Crystal  Space group  Case  Functional  Result  experiment
Ca2Pt2SnSi  P21, monoclinic  -  r2SCAN meta-GGA  energy of formation -0.94 eV/atom  -
CrNbVO6  P-421m, tetragonal  -  r²SCAN+U  volume 10.5 Å³/atom  -
UO2Br2  Pnma, orthorhombic  -  r²SCAN+rVV10  volume 22.7 Å³/atom  -
YbNi2H6  P6/mmm, hexagonal  -  r2SCAN meta-GGA  density 7.26 g/cm³; cohesive energy 3.18 eV/atom; states at Fermi level 0.466 per eV per atom  -
GdAuCd  P-62m  -  r2SCAN meta-GGA  volume 23.1 Å³/atom  -
TlFeCr2O8  C2/m  -  r2SCAN meta-GGA  net moment 0.00 μB/atom  -
LiTiMnH6  P63mc, hexagonal  no spin  r2SCAN meta-GGA  energy of formation -0.27 eV/atom  -
GaSe3S3Cl3  C2/m, monoclinic  -  r²SCAN+D4  calculated band gap 2.12 eV  -
MnNiAs  P4/nmm, tetragonal  -  r²SCAN+rVV10  calculated band gap 0.00 eV  -
CeNi5Si3  Cmcm  -  r2SCAN meta-GGA  energy of formation -0.69 eV/atom  -
CoPd2F6  P42/mnm, tetragonal  -  r²SCAN+U  density 5.37 g/cm³; energy above competing phases 11 meV/atom  -
NaVF3  Imma  -  r²SCAN+U  largest atomic moment 2.26 μB; magnetisation 0.00 T; lead of parallel spins over the best other order -7 meV per magnetic atom  -
IrO(OH)  Pmn21, orthorhombic  -  r2SCAN meta-GGA  volume 8.4 Å³/atom  -
Cs2KFeF6  Fm-3m, cubic  element: K  harmonic phonons (r²SCAN+U, with PBE+U's Born charges)  lowest optical phonon at Γ (negative if imaginary) by r2SCAN+U 65 cm⁻¹; highest phonon at Γ without the LO shift by r2SCAN+U 514 cm⁻¹; lowest phonon among the waves that double the cell (negative if imaginary) by r2SCAN+U 52 cm⁻¹; most imaginary phonon (negative, or 0 if there is none) by r2SCAN+U 0 cm⁻¹; top of the phonon spectrum by r2SCAN+U 514 cm⁻¹; mean phonon frequency by r2SCAN+U 201 cm⁻¹  -
PdAl2S4  I4/m, tetragonal  -  r²SCAN+rVV10  net moment 0.00 μB/atom  -
CsHfF5  C2/m, monoclinic  -  r2SCAN meta-GGA  energy of formation -3.79 eV/atom  -
MnCO3  P2/c, monoclinic  -  r²SCAN+U  largest atomic moment 4.28 μB; magnetisation 0.00 T; lead of parallel spins over the best other order -8 meV per magnetic atom  MnCO3 (calcite, R-3c): ordered moment = 5 μB (for Mn)
Sr2AlSbO6  P63mc, hexagonal  -  r2SCAN meta-GGA  net moment 0.00 μB/atom  -
RbTl3Br4  Pm-3m, cubic  no spin  r²SCAN+rVV10  volume 36.8 Å³/atom  -
La2Rh3IrSi4  Ibam  -  DFT (PBEsol)  energy of formation -1.10 eV/atom  -
MnF3  C2/m, monoclinic  -  HSE06 hybrid DFT  energy of formation -2.66 eV/atom  MnF3 (C2/c): formation enthalpy = -256 kcal/mol, or -2.78 eV/atom (298 K, mass spectrometry and calorimetry)
EuNb3S6  P6322, hexagonal  -  r2SCAN meta-GGA  net moment 0.00 μB/atom  -
MnF2·H2O  Amm2  -  r²SCAN+U  net moment 0.00 μB/atom  -
HgPd2F6  Pmn21, orthorhombic  -  r2SCAN meta-GGA  density 6.50 g/cm³; energy above competing phases 51 meV/atom; cohesive energy 2.98 eV/atom  -